GGA-PBEsol predicts that B3GaMo3 in Imm2 (remark: doubtful: the cell and its end members may not have kept one structure) has an alloy formation enthalpy from the Immm parent compounds Mo3B4 and Mo3Ga4 of 36.43 meV atom⁻¹.